Computed values

Nb$_{4}$Co in Fmmm, orthorhombic was studied in PET-OMat-S (machine-learned potential) (remark: without LO-TO splitting), where its highest zone-center phonon equals 230 cm⁻¹.
Within PET-OMAD-S (machine-learned potential), Zr3Ti2Zn in P4/mmm is found to have a bulk modulus of 93 GPa.
LaPd3Au2 in P6/mmm was studied in SCAN, where its calculated band gap equals 0.00 eV.
GeF4 in I-43m (at 6 GPa) was studied in DD-RSH-CAM, where its calculated band gap equals 12.71 eV.
Ta3Nb3Ir2 in Pmm2 was studied in DFT (r2SCAN), where its density equals 14.71 g/cm³, its mean distance to the nearest neighbour equals 2.642 Å, its lattice constant a equals 5.120 Å, its lattice constant b equals 5.170 Å, its lattice constant c equals 5.145 Å and its mean distance from the Ta site to its 14 nearest neighbours equals 2.988 Å.
NaLi$_{2}$BiI$_{6}$ in R3, rhombohedral was studied in PET-OMat-S (machine-learned potential), where its volume equals 36.8 Å³ per atom.
Ta4CO3 in Pm-3m was studied in DFT (LDA) (remark: doubtful: it includes the strain energy of another functional's geometry), where its energy of mixing from TaC and TaO in the Fm-3m structure equals -38.06 meV/atom.
CrNbC$_{2}$ in Pmm2, orthorhombic was studied in r²SCAN+rVV10, where its density of states within about 0.2 eV of the Fermi level equals 0.757 states/eV per atom and its mean Fermi velocity equals 2.680 10⁵ m/s.